Simulation summary

Hf(NEtMe)4 adsorbed on bare α-Al2O3(0001), coverage 0.73 per nm², intact | HSE06-D3//r2SCAN+rVV10 (remark: not checked against measurements) | E_ads (negative for stable adsorption) -6.43 eV
MeNH2 adsorbed on fluorinated monoclinic HfO2(-111), with 18.3 F per nm², coverage 0.76 per nm², intact | RPA+rSE@PBEsol//r2SCAN+rVV10 (remark: not checked against measurements; the surface is metastable, as it has a lower form; a bond of the surface opens) | E_ads (negative for stable adsorption) -1.62 eV
WO2Cl2-adsorbed α-cristobalite SiO2 (101) surface, 4.9 single silanol groups/nm², coverage 0.61 per nm², intact | HSE06-D3//r2SCAN+rVV10 (remark: the same calculation in r2SCAN+rVV10 missed its lab check) | E_ads (negative for stable adsorption) -0.99 eV
Hf(OiPr)4 adsorbed on Mo(110), with half a layer of O in threefold hollows (2×1), coverage 0.55 per nm², intact | vdW-DF2 (remark: not checked against measurements; counts from the monomer, though the vapour can be largely dimers) | E_ads (negative for stable adsorption) -2.03 eV
chd adsorbed on Ru/Si-terminated CsCl-type RuSi(110), chd: 1,3-cyclohexadiene | r2SCAN+rVV10//rev-vdW-DF2 (remark: the same calculation in rev-vdW-DF2 missed its lab check) | adsorption energy (negative values indicate binding) -1.67 eV | reaction energy of formation from gaseous CH4 and gaseous H2 5.73 eV
AlMe3 adsorbed on bare AlN(10-10), coverage 1.08 per nm², intact | HSE06-D3//r2SCAN+rVV10 (remark: not checked against measurements; counts from the monomer, though the vapour can be largely dimers; at best metastable, as a reacted form is lower in r2SCAN+rVV10) | E_ads (negative for stable adsorption) -3.25 eV
W(CO)6 on the clean bixbyite In2O3(111) surface, coverage 0.56 per nm², intact | HSE06-D3//r2SCAN+rVV10 (remark: not checked against measurements; the gap nearly closes, so it's sensitive to the cell and method; a bond of the surface opens) | E_ads (negative for stable adsorption) -1.29 eV
AlEt3 adsorbed on a free sheet of graphene, coverage 0.77 per nm², intact | rev-vdW-DF2//r2SCAN+rVV10 (remark: not checked against measurements; counts from the monomer, though the vapour can be largely dimers) | E_ads (negative for stable adsorption) -0.68 eV
thiophene adsorbed on bare C54-TiSi2(001), coverage 0.64 per nm², intact | optB88-vdW (remark: not checked against measurements; the thin slab distorts; the surface is metastable, as it has a lower form) | E_ads (negative for stable adsorption) -1.73 eV
SiH3(NMe2) adsorbed on Si(100)-(2×1), with one OH and one H on each dimer, and every OH on the same side of the row, coverage 0.85 per nm², intact | rev-vdW-DF2//r2SCAN+rVV10 (remark: not checked against measurements) | E_ads (negative for stable adsorption) -0.62 eV
SiF4_ad on the Si termination of tetragonal MoSi2(112) already bearing F adatoms at an areal density of 14.5 nm⁻², 1.24 nm² cell | optB88-vdW//rev-vdW-DF2 (remark: the same calculation in rev-vdW-DF2 missed its lab check on clean surfaces; the surface itself rearranges; the layer rearranges into a lower form than its reference; the layer has a lower arrangement that the search missed; may include a further rebuilding of the surface) | adsorption energy (negative values indicate binding) -0.46 eV | change in adsorbate binding energy from the clean surface (positive = weakened, negative = strengthened) -0.17 eV
N adatom on clean Ru(0001), coverage 0.99 per nm² | RPBE (remark: the same calculation in r2SCAN+rVV10 missed its lab check) | E_ads (negative for stable adsorption) -5.89 eV | adsorption energy per half N2 molecule consumed, free N2 as reference -0.83 eV
CoCp(CO)2 adsorbed on Co/Si-terminated CoSi(100) | RPBE//rev-vdW-DF2 (remark: the same calculation in rev-vdW-DF2 missed its lab check) | adsorption energy (negative values indicate binding) -0.79 eV | formation energy relative to Co(s), CH4(g), H2O(g) and H2(g) 9.67 eV
acetylacetone (enol) adsorbed on hydroxylated hexagonal La2O3(0001), with 10.0 OH per nm², coverage 0.83 per nm², intact | rev-vdW-DF2//r2SCAN+rVV10 (remark: not checked against measurements; one of several forms of this termination; the surface is metastable, as it has a lower form; at best metastable, as a reacted form is lower in r2SCAN+rVV10; a bond of the surface opens) | E_ads (negative for stable adsorption) -0.87 eV
Sn(NMe2)4 adsorbed on bare monoclinic ZrO2(-111), coverage 0.75 per nm², intact | HSE06-D3//r2SCAN+rVV10 (remark: not checked against measurements) | E_ads (negative for stable adsorption) -3.43 eV
atomic N adsorbed on fluorinated bixbyite Y2O3(111), with 3.1 bridging F per nm², coverage 0.52 per nm² | HSE06-D3//r2SCAN+rVV10 (remark: not checked against measurements; a bond of the surface opens) | E_ads (negative for stable adsorption) -1.90 eV | adsorption energy per half N2 molecule consumed, free N2 as reference 3.00 eV